Relaxed structures from a DFT study of these cases:
- atomic S on the Al/Ru-terminated RuAl(110) surface; 1.3 S atoms/nm²
- subsurface interstitial S under the Al/Ru-terminated RuAl(110) surface; 1.3 S atoms/nm²
- inward diffusion of S at the Al/Ru-terminated RuAl(110) surface; 1.3 S atoms/nm²
- outward diffusion of S at the Al/Ru-terminated RuAl(110) surface; 1.3 S atoms/nm²
- the transition state for diffusion of S into the Al/Ru-terminated RuAl(110) surface; 1.3 S atoms/nm²

They can include metastable forms, forms that only their symmetry keeps from distorting, and reference structures, such as a clean host or a free molecule. Many lattices were held, and may come from another functional. Learned potentials proposed many of the starting structures, and made any amorphous part.

A slab (36 Al, 36 Ru and 1 S atoms), relaxed in rev-vdW-DF2 with the first 24 atoms held:
73
Lattice="8.9748 0 0 -2.9916 8.4615 0 0 0 24.1" pbc="T T F"
Ru 4.487 0 5.5
Al 1.994 0.705 5.5
Ru -0.499 1.41 5.5
Al 5.983 2.115 5.5
Ru 3.49 2.821 5.5
Al 0.997 3.526 5.5
Ru -1.496 4.231 5.5
Al 4.986 4.936 5.5
Ru 2.493 5.641 5.5
Al 0 6.346 5.5
Ru -2.493 7.051 5.5
Al 3.989 7.756 5.5
Al 0 0 7.615
Ru 6.482 0.705 7.615
Al 3.989 1.41 7.615
Ru 1.496 2.115 7.615
Al -0.997 2.821 7.615
Ru 5.485 3.526 7.615
Al 2.992 4.231 7.615
Ru 0.499 4.936 7.615
Al -1.994 5.641 7.615
Ru 4.487 6.346 7.615
Al 1.994 7.051 7.615
Ru -0.499 7.756 7.615
Ru 4.486 0.001 9.72
Al 1.992 0.706 9.711
Ru -0.499 1.414 9.721
Al 5.984 2.116 9.715
Ru 3.489 2.817 9.72
Al 0.998 3.526 9.711
Ru -1.495 4.23 9.723
Al 4.987 4.926 9.712
Ru 2.494 5.642 9.721
Al 0.001 6.345 9.712
Ru 6.481 7.049 9.723
Al 3.987 7.766 9.713
Al 8.97 0.009 11.84
Ru 6.48 0.717 11.842
Al 3.989 1.414 11.839
Ru 1.494 2.114 11.829
Ru 5.492 3.518 11.843
Al 2.993 4.227 11.834
Ru 0.5 4.934 11.827
Al -1.989 5.632 11.842
Ru 4.49 6.346 11.811
Al 1.994 7.054 11.831
Ru -0.503 7.758 11.825
Al -0.994 2.822 11.856
Ru 4.501 0.002 13.937
Al 1.99 0.708 13.926
Ru 3.502 2.828 13.945
Al 1.003 3.524 13.932
Al 4.98 4.959 13.905
Ru 2.49 5.64 13.929
Al 0.002 6.346 13.918
Ru -2.483 7.054 13.928
Al 4.002 7.736 13.902
Ru 8.46 1.407 13.973
Al 5.98 2.116 13.986
Ru 7.468 4.226 13.973
Al 3.978 1.391 16.031
Ru 1.543 2.12 16.027
Ru 0.536 4.974 16.022
Ru 4.492 6.354 16.013
Ru -0.479 7.75 16.018
Ru 6.486 0.666 16.112
Al -0.887 2.867 16.072
Ru 5.457 3.555 16.11
Al 3.001 4.238 16.069
Al -1.988 5.666 16.055
Al 2.007 7.067 16.059
Al -2.955 8.448 16.056
S 6.479 2.291 17.722

A slab (36 Al, 36 Ru and 1 S atoms), relaxed in rev-vdW-DF2 with the first 24 atoms held:
73
Lattice="8.9748 0 0 -2.9916 8.4615 0 0 0 24.1" pbc="T T F"
Ru 4.487 0 5.5
Al 1.994 0.705 5.5
Ru -0.499 1.41 5.5
Al 5.983 2.115 5.5
Ru 3.49 2.821 5.5
Al 0.997 3.526 5.5
Ru -1.496 4.231 5.5
Al 4.986 4.936 5.5
Ru 2.493 5.641 5.5
Al 0 6.346 5.5
Ru -2.493 7.051 5.5
Al 3.989 7.756 5.5
Al 0 0 7.615
Ru 6.482 0.705 7.615
Al 3.989 1.41 7.615
Ru 1.496 2.115 7.615
Al -0.997 2.821 7.615
Ru 5.485 3.526 7.615
Al 2.992 4.231 7.615
Ru 0.499 4.936 7.615
Al -1.994 5.641 7.615
Ru 4.487 6.346 7.615
Al 1.994 7.051 7.615
Ru -0.499 7.756 7.615
Ru 4.487 0 9.719
Al 1.995 0.702 9.713
Ru -0.498 1.412 9.72
Al 5.984 2.112 9.714
Ru 3.493 2.816 9.717
Al 0.999 3.526 9.717
Ru -1.496 4.231 9.723
Al 4.984 4.935 9.717
Ru 2.49 5.645 9.717
Al -0.001 6.349 9.714
Ru 6.481 7.05 9.72
Al 3.988 7.76 9.713
Al 0 0 11.836
Ru 6.482 0.706 11.843
Al 3.995 1.396 11.842
Ru 1.5 2.105 11.828
Al -0.993 2.819 11.839
Ru 5.49 3.518 11.833
Al 2.991 4.231 11.811
Ru 0.492 4.944 11.833
Al 6.976 5.644 11.839
Ru 4.482 6.356 11.827
Al 1.988 7.066 11.842
Ru -0.499 7.757 11.842
Ru 8.474 1.403 13.946
Ru 3.489 2.836 13.905
Al 0.992 3.517 13.908
Ru -1.496 4.232 13.944
Al 4.989 4.945 13.908
Ru 2.493 5.626 13.905
Ru -2.492 7.059 13.946
Ru 4.487 0.001 13.987
Al 1.999 0.697 13.956
Al 5.987 2.103 13.964
Al -0.005 6.36 13.964
Al 3.983 7.764 13.955
Al -0.001 0 16.035
Al 3.953 1.586 16.024
Ru 1.452 2.15 16.022
Al 7.907 2.754 16.041
Ru 5.498 3.615 16.018
Al 2.991 4.231 16.034
Ru 0.483 4.848 16.018
Al -1.926 5.708 16.042
Ru 4.53 6.313 16.021
Al 2.03 6.876 16.024
Ru 6.411 0.649 16.102
Ru -0.429 7.813 16.102
S 4.486 0 17.623

A slab (36 Al, 36 Ru and 1 S atoms), relaxed in rev-vdW-DF2 with the first 24 atoms held:
73
Lattice="8.9748 0 0 -2.9916 8.4615 0 0 0 24.1" pbc="T T F"
Ru 4.487 0 5.5
Al 1.994 0.705 5.5
Ru -0.499 1.41 5.5
Al 5.983 2.115 5.5
Ru 3.49 2.821 5.5
Al 0.997 3.526 5.5
Ru -1.496 4.231 5.5
Al 4.986 4.936 5.5
Ru 2.493 5.641 5.5
Al 0 6.346 5.5
Ru -2.493 7.051 5.5
Al 3.989 7.756 5.5
Al 0 0 7.615
Ru 6.482 0.705 7.615
Al 3.989 1.41 7.615
Ru 1.496 2.115 7.615
Al -0.997 2.821 7.615
Ru 5.485 3.526 7.615
Al 2.992 4.231 7.615
Ru 0.499 4.936 7.615
Al -1.994 5.641 7.615
Ru 4.487 6.346 7.615
Al 1.994 7.051 7.615
Ru -0.499 7.756 7.615
Al 2.001 0.711 9.709
Ru -0.488 1.408 9.727
Al 5.997 2.079 9.688
Ru 3.5 2.825 9.749
Al 0.997 3.526 9.714
Ru 7.469 4.227 9.749
Al 4.972 4.972 9.688
Ru 2.482 5.644 9.727
Al -0.006 6.34 9.709
Ru -2.489 7.06 9.725
Al 3.989 7.756 9.697
Ru 1.492 8.452 9.725
Ru 5.484 3.526 11.708
Ru 6.496 0.675 11.825
Ru 1.53 2.117 11.839
Ru 0.465 4.935 11.839
Ru 4.473 6.376 11.825
Ru -0.498 7.756 11.83
Al 0.018 0.009 11.852
Al 4.009 1.361 11.863
Al -0.964 2.772 11.861
Al 2.959 4.28 11.86
Al 6.961 5.69 11.863
Al 1.977 7.042 11.852
Al 0.996 3.527 13.93
S 5.483 3.524 13.923
Al 2.032 0.675 13.955
Ru -0.396 1.396 13.998
Ru 3.393 2.788 14.006
Ru -1.401 4.263 14.005
Ru 2.392 5.655 13.998
Al -0.037 6.375 13.954
Ru -2.453 7.114 14.003
Al 3.989 7.756 14.002
Ru 1.456 8.399 14.003
Al 6.2 1.57 14.1
Al 4.772 5.48 14.1
Ru 1.548 2.143 16.045
Ru 0.445 4.908 16.045
Ru 5.484 3.526 16.148
Ru -0.499 7.755 16.099
Al 0.05 0.035 16.171
Al 4.036 1.362 16.182
Al 7.982 2.74 16.173
Al 2.986 4.312 16.174
Al 6.931 5.689 16.183
Al 1.944 7.016 16.171
Ru 6.508 0.613 16.251
Ru 4.46 6.438 16.251

A slab (36 Al, 36 Ru and 1 S atoms), relaxed in rev-vdW-DF2 with the first 24 atoms held:
73
Lattice="8.9748 0 0 -2.9916 8.4615 0 0 0 24.1" pbc="T T F"
Ru 4.487 0 5.5
Al 1.994 0.705 5.5
Ru -0.499 1.41 5.5
Al 5.983 2.115 5.5
Ru 3.49 2.821 5.5
Al 0.997 3.526 5.5
Ru -1.496 4.231 5.5
Al 4.986 4.936 5.5
Ru 2.493 5.641 5.5
Al 0 6.346 5.5
Ru -2.493 7.051 5.5
Al 3.989 7.756 5.5
Al 0 0 7.615
Ru 6.482 0.705 7.615
Al 3.989 1.41 7.615
Ru 1.496 2.115 7.615
Al -0.997 2.821 7.615
Ru 5.485 3.526 7.615
Al 2.992 4.231 7.615
Ru 0.499 4.936 7.615
Al -1.994 5.641 7.615
Ru 4.487 6.346 7.615
Al 1.994 7.051 7.615
Ru -0.499 7.756 7.615
Ru 4.486 0.003 9.72
Al 1.993 0.707 9.711
Ru -0.499 1.412 9.719
Al 5.983 2.115 9.72
Ru 3.491 2.818 9.719
Al 0.996 3.528 9.714
Ru 7.477 4.229 9.719
Al 4.985 4.935 9.711
Ru 2.493 5.642 9.72
Al 0.001 6.342 9.711
Ru -2.492 7.05 9.721
Al 3.989 7.758 9.713
Ru 6.474 0.698 11.838
Al 3.991 1.412 11.847
Ru 1.498 2.122 11.827
Al 7.971 2.819 11.837
Ru 5.474 3.53 11.838
Al 2.99 4.222 11.832
Ru 0.495 4.936 11.84
Al 6.978 5.64 11.835
Ru 4.485 6.343 11.831
Al 1.989 7.057 11.829
Ru -0.494 7.752 11.823
Al 5.98 8.461 11.833
Al 1.931 0.676 13.873
Ru 8.475 1.406 13.949
Al 6.043 2.14 13.907
Al 1.012 3.52 13.937
Ru -1.493 4.243 13.948
Al 4.975 4.941 13.941
Ru 2.491 5.642 13.902
Al 0.001 6.361 13.947
Ru 6.474 7.042 13.944
Al 3.984 7.749 13.93
Ru 4.472 0.045 14.008
Ru 3.514 2.774 14.014
S 3.938 1.381 15.886
Ru 1.595 2.115 16.01
Al -0.977 2.795 16.013
Ru 0.485 4.915 16.02
Ru 4.506 6.379 16.03
Ru -0.459 7.819 16.016
Al 0 0.039 16.072
Ru 6.376 0.666 16.065
Ru 5.411 3.495 16.065
Al 2.966 4.345 16.082
Al 6.979 5.641 16.078
Al 2.003 6.939 16.082
Al 6.08 2.144 17.982

A slab (36 Al, 36 Ru and 1 S atoms), relaxed in rev-vdW-DF2 with the first 24 atoms held:
73
Lattice="8.9748 0 0 -2.9916 8.4615 0 0 0 24.1" pbc="T T F"
Ru 4.487 0 5.5
Al 1.994 0.705 5.5
Ru -0.499 1.41 5.5
Al 5.983 2.115 5.5
Ru 3.49 2.821 5.5
Al 0.997 3.526 5.5
Ru -1.496 4.231 5.5
Al 4.986 4.936 5.5
Ru 2.493 5.641 5.5
Al 0 6.346 5.5
Ru -2.493 7.051 5.5
Al 3.989 7.756 5.5
Al 0 0 7.615
Ru 6.482 0.705 7.615
Al 3.989 1.41 7.615
Ru 1.496 2.115 7.615
Al -0.997 2.821 7.615
Ru 5.485 3.526 7.615
Al 2.992 4.231 7.615
Ru 0.499 4.936 7.615
Al -1.994 5.641 7.615
Ru 4.487 6.346 7.615
Al 1.994 7.051 7.615
Ru -0.499 7.756 7.615
Ru 4.494 0.002 9.73
Al 2.004 0.672 9.691
Al 5.998 2.117 9.722
Ru 3.502 2.79 9.695
Al 1.015 3.532 9.687
Al 5.02 4.935 9.705
Ru 2.484 5.672 9.695
Al -0.015 6.378 9.691
Ru 6.472 7.052 9.744
Al 3.997 7.774 9.718
Ru -0.486 1.42 9.755
Ru -1.477 4.229 9.759
Al 3.208 4.303 11.608
Ru 1.484 2.043 11.808
Ru 0.432 4.984 11.81
Al 1.989 7.072 11.849
Ru 6.471 0.702 11.866
Al 4.003 1.394 11.851
Al 7.957 2.798 11.941
Ru 5.51 3.498 11.87
Al 6.938 5.64 11.894
Ru 4.485 6.383 11.854
Ru -0.521 7.748 11.891
Al 5.96 8.455 11.897
S 1.666 3.765 13.181
Al 4.946 4.959 13.942
Al 1.909 0.726 14.046
Al 5.952 2.065 14.013
Ru 3.499 2.785 14.026
Ru 2.461 5.68 14.032
Al -0.072 6.274 14.049
Ru 6.452 7.047 14.014
Al 3.935 7.748 13.987
Ru 1.408 8.43 13.986
Ru 8.383 1.334 14.072
Ru 7.354 4.217 14.063
Al 0.503 3.344 14.889
Ru 6.393 0.644 16.134
Ru 5.271 3.54 16.085
Ru 4.314 6.255 16.09
Ru -0.614 7.722 16.076
Al 3.949 1.349 16.153
Al 6.794 5.623 16.159
Al 1.886 7.071 16.163
Al 5.822 8.34 16.182
Al 2.757 4.159 16.3
Ru 1.46 1.854 16.424
Ru 0.293 5.092 16.433
Al 7.658 2.785 16.499

A slab (36 Al, 36 Ru and 1 S atoms), relaxed in rev-vdW-DF2 with the first 24 atoms held:
73
Lattice="8.9748 0 0 -2.9916 8.4615 0 0 0 24.1" pbc="T T F"
Ru 4.487 0 5.5
Al 1.994 0.705 5.5
Ru -0.499 1.41 5.5
Al 5.983 2.115 5.5
Ru 3.49 2.821 5.5
Al 0.997 3.526 5.5
Ru -1.496 4.231 5.5
Al 4.986 4.936 5.5
Ru 2.493 5.641 5.5
Al 0 6.346 5.5
Ru -2.493 7.051 5.5
Al 3.989 7.756 5.5
Al 0 0 7.615
Ru 6.482 0.705 7.615
Al 3.989 1.41 7.615
Ru 1.496 2.115 7.615
Al -0.997 2.821 7.615
Ru 5.485 3.526 7.615
Al 2.992 4.231 7.615
Ru 0.499 4.936 7.615
Al -1.994 5.641 7.615
Ru 4.487 6.346 7.615
Al 1.994 7.051 7.615
Ru -0.499 7.756 7.615
Al 1.981 0.721 9.723
Ru -0.521 1.482 9.659
Al 5.944 2.091 9.735
Ru 3.49 2.821 9.735
Al 1.036 3.55 9.735
Ru 7.502 4.159 9.659
Al 4.999 4.92 9.723
Ru 2.52 5.66 9.749
Al 0.006 6.317 9.721
Ru -2.493 7.051 9.725
Al 3.983 7.785 9.721
Ru 1.468 8.442 9.749
Al 8.859 0.323 11.679
Al -1.879 5.319 11.68
Ru 6.439 0.711 11.899
Al 3.96 1.395 11.855
Ru 1.513 2.152 11.893
Ru 5.467 3.489 11.893
Al 3.02 4.246 11.855
Ru 0.541 4.93 11.899
Ru 4.552 6.38 11.852
Al 1.994 7.051 11.874
Ru -0.564 7.723 11.853
Al -0.998 2.821 11.96
S -2.493 7.052 12.912
Al 2.001 0.791 14.032
Al 5.977 2.104 14.031
Ru 3.489 2.82 13.971
Al 1.003 3.537 14.032
Al 4.979 4.848 14.032
Ru 2.575 5.651 13.995
Al 0.109 6.28 14.043
Al 3.881 7.823 14.044
Ru 1.414 8.451 13.995
Ru 8.484 1.369 14.112
Ru -1.504 4.272 14.113
Ru -2.494 7.052 15.073
Al 3.951 1.433 16.112
Al 3.025 4.206 16.112
Ru 4.473 6.337 16.149
Al 1.995 7.051 16.12
Ru -0.483 7.76 16.149
Ru 6.403 0.737 16.176
Ru 1.507 2.165 16.17
Al -0.998 2.821 16.204
Ru 5.47 3.475 16.17
Ru 0.574 4.906 16.177
Al 8.828 0.342 16.704
Al -1.852 5.298 16.704

A slab (36 Al, 36 Ru and 1 S atoms), relaxed in rev-vdW-DF2 with the first 24 atoms held:
73
Lattice="8.9748 0 0 -2.9916 8.4615 0 0 0 24.1" pbc="T T F"
Ru 4.487 0 5.5
Al 1.994 0.705 5.5
Ru -0.499 1.41 5.5
Al 5.983 2.115 5.5
Ru 3.49 2.821 5.5
Al 0.997 3.526 5.5
Ru -1.496 4.231 5.5
Al 4.986 4.936 5.5
Ru 2.493 5.641 5.5
Al 0 6.346 5.5
Ru -2.493 7.051 5.5
Al 3.989 7.756 5.5
Al 0 0 7.615
Ru 6.482 0.705 7.615
Al 3.989 1.41 7.615
Ru 1.496 2.115 7.615
Al -0.997 2.821 7.615
Ru 5.485 3.526 7.615
Al 2.992 4.231 7.615
Ru 0.499 4.936 7.615
Al -1.994 5.641 7.615
Ru 4.487 6.346 7.615
Al 1.994 7.051 7.615
Ru -0.499 7.756 7.615
Ru 2.509 5.58 9.635
Ru 4.48 0.025 9.722
Al 1.985 0.719 9.744
Ru 8.451 1.396 9.747
Al 5.984 2.122 9.744
Ru 3.485 2.847 9.691
Al 0.969 3.5 9.725
Ru 7.475 4.236 9.727
Al 5.011 4.954 9.727
Al -0.001 6.351 9.719
Ru -2.468 7.07 9.745
Al 3.995 7.751 9.717
Al 2.048 6.884 11.569
Al 3.941 1.546 11.768
Al 7.946 2.799 11.844
Al 2.981 4.263 11.828
Ru 0.476 4.926 11.845
Al 0.014 0.022 11.87
Ru 6.394 0.643 11.918
Ru 1.485 2.145 11.879
Ru 5.465 3.556 11.87
Al -1.985 5.668 11.853
Ru 4.511 6.369 11.863
Ru -0.393 7.783 11.918
S 1.621 8.137 13.523
Al 5.968 2.196 13.945
Ru 2.449 5.791 13.896
Al 1.898 0.788 13.974
Ru 8.41 1.445 14.015
Ru 3.45 2.906 14.001
Al 0.97 3.576 13.994
Ru 7.451 4.222 13.966
Al 4.971 4.99 14
Al -0.077 6.25 13.98
Ru -2.424 7.079 14.003
Al 4.147 7.739 14.017
Ru 4.131 0.914 15.486
Al 0.051 0.04 16.146
Ru 6.535 0.788 16.073
Ru 1.578 2.177 16.109
Ru 5.356 3.43 16.103
Al 2.923 4.407 16.072
Ru 0.434 5.043 16.082
Al 6.872 5.536 16.121
Ru 4.489 6.421 16.101
Ru -0.536 7.704 16.092
Al -0.968 2.889 16.157
Al 2.052 7.021 16.268
Al 3.625 2.268 17.501

A slab (36 Al, 36 Ru and 1 S atoms), relaxed in rev-vdW-DF2 with the first 24 atoms held:
73
Lattice="8.9748 0 0 -2.9916 8.4615 0 0 0 24.1" pbc="T T F"
Ru 4.487 0 5.5
Al 1.994 0.705 5.5
Ru -0.499 1.41 5.5
Al 5.983 2.115 5.5
Ru 3.49 2.821 5.5
Al 0.997 3.526 5.5
Ru -1.496 4.231 5.5
Al 4.986 4.936 5.5
Ru 2.493 5.641 5.5
Al 0 6.346 5.5
Ru -2.493 7.051 5.5
Al 3.989 7.756 5.5
Al 0 0 7.615
Ru 6.482 0.705 7.615
Al 3.989 1.41 7.615
Ru 1.496 2.115 7.615
Al -0.997 2.821 7.615
Ru 5.485 3.526 7.615
Al 2.992 4.231 7.615
Ru 0.499 4.936 7.615
Al -1.994 5.641 7.615
Ru 4.487 6.346 7.615
Al 1.994 7.051 7.615
Ru -0.499 7.756 7.615
Al 1.998 0.708 9.714
Ru 8.476 1.401 9.734
Al 5.982 2.112 9.69
Ru 3.502 2.82 9.72
Al 0.997 3.526 9.712
Ru 7.472 4.219 9.721
Al 4.982 4.959 9.702
Ru 2.492 5.657 9.726
Al -0.003 6.345 9.708
Ru -2.5 7.072 9.727
Al 3.992 7.74 9.709
Ru 1.497 8.452 9.734
Ru 6.488 0.699 11.782
Al 3.987 1.409 11.841
Ru 1.475 2.098 11.836
Al -0.993 2.821 11.845
Ru 5.459 3.591 11.839
Al 2.908 4.216 11.773
Ru 0.497 4.949 11.836
Al -1.93 5.69 11.773
Ru -0.477 7.762 11.841
Ru 4.502 6.309 11.913
Al 2.012 7.041 11.902
Al 5.983 8.441 11.9
S 5.016 4.834 13.718
Al 5.989 2.093 13.797
Al 1.973 0.684 13.913
Ru 3.507 2.877 13.893
Al 1.003 3.553 13.923
Ru 7.425 4.271 13.894
Al 0.007 6.355 13.95
Al 3.931 7.914 13.942
Ru 4.489 0.016 14.007
Ru 8.46 1.425 14.009
Ru 2.727 5.641 14.093
Ru 6.305 6.91 14.088
Ru 5.417 3.748 15.806
Ru 1.446 2.058 16.008
Ru 0.56 4.959 15.994
Ru -0.541 7.823 16.018
Ru 6.377 1.02 16.07
Al 3.923 1.51 16.06
Al -0.986 2.959 16.086
Al 4.531 6.141 16.076
Al 8.94 0.007 16.175
Al 2.869 4.048 16.196
Al -1.784 5.639 16.2
Al 1.928 7.105 16.19
Ru 3.921 7.882 17.613

A slab (36 Al, 36 Ru and 1 S atoms), relaxed in rev-vdW-DF2 with the first 24 atoms held:
73
Lattice="8.9748 0 0 -2.9916 8.4615 0 0 0 24.1" pbc="T T F"
Ru 4.487 0 5.5
Al 1.994 0.705 5.5
Ru -0.499 1.41 5.5
Al 5.983 2.115 5.5
Ru 3.49 2.821 5.5
Al 0.997 3.526 5.5
Ru -1.496 4.231 5.5
Al 4.986 4.936 5.5
Ru 2.493 5.641 5.5
Al 0 6.346 5.5
Ru -2.493 7.051 5.5
Al 3.989 7.756 5.5
Al 0 0 7.615
Ru 6.482 0.705 7.615
Al 3.989 1.41 7.615
Ru 1.496 2.115 7.615
Al -0.997 2.821 7.615
Ru 5.485 3.526 7.615
Al 2.992 4.231 7.615
Ru 0.499 4.936 7.615
Al -1.994 5.641 7.615
Ru 4.487 6.346 7.615
Al 1.994 7.051 7.615
Ru -0.499 7.756 7.615
Al 2.002 0.714 9.707
Ru -0.487 1.404 9.723
Al 5.997 2.078 9.673
Ru 3.5 2.83 9.747
Al 0.995 3.529 9.716
Ru 7.469 4.23 9.75
Al 4.973 4.974 9.702
Ru 2.482 5.642 9.729
Al -0.007 6.34 9.712
Ru -2.49 7.062 9.727
Al 3.989 7.75 9.7
Ru 1.491 8.452 9.722
Ru 5.497 3.498 11.709
Ru 6.49 0.687 11.81
Ru 1.529 2.122 11.835
Al -0.953 2.778 11.847
Ru 0.466 4.941 11.845
Ru 4.468 6.383 11.847
Al 1.971 7.053 11.848
Ru -0.51 7.764 11.828
Al 0.011 0.018 11.855
Al 3.996 1.363 11.851
Al 2.967 4.285 11.871
Al 6.952 5.692 11.873
Al 1.027 3.508 13.929
S 5.481 3.696 13.905
Al -0.061 6.405 13.947
Al 2.014 0.706 13.963
Ru -0.431 1.418 13.993
Al 6.134 1.671 14.04
Ru 3.44 2.793 14.001
Ru -1.368 4.259 14.015
Ru 2.352 5.679 14.004
Ru -2.469 7.14 14.012
Al 3.957 7.833 13.993
Ru 1.444 8.423 13.995
Al 4.7 5.578 14.191
Ru 0.442 4.935 16.03
Ru 1.543 2.172 16.061
Ru 5.498 3.507 16.126
Ru -0.516 7.764 16.1
Al 0.039 0.079 16.178
Ru 6.489 0.663 16.198
Al 4.008 1.376 16.177
Al 7.993 2.759 16.179
Al 2.994 4.331 16.171
Al 6.907 5.703 16.187
Al 1.928 7.058 16.17
Ru 4.442 6.502 16.322
